Simulation summary

## W3Mo (No. 225)
PBEsol results
density of states within about 0.4 eV of the Fermi level: 0.511 states/eV per atom
shear modulus (Hill average): 150.2 GPa
Young's modulus (Hill average): 389.0 GPa
highest zone-centre vibration of the computed cell: 220.6 cm⁻¹
energy of mixing from Mo and W in the Im-3m structure: -4.510 meV/atom
Poisson's ratio (Hill average): 0.295

## AlB2 (P6/mmm)
PBE results
density of states within about 0.4 eV of the Fermi level: 0.125 states/eV per atom

## Pb3La (No. 221)
LDA results
remark: doubtful
density of states within about 0.4 eV of the Fermi level: 0.554 states/eV per atom

## Ag3Fe (No. 221)
PW91 results
remark: not the ground state
density of states within about 0.4 eV of the Fermi level: 1.139 states/eV per atom
spin polarisation near the Fermi level: -76.45 %
largest spin moment on one atom: 2.836 μB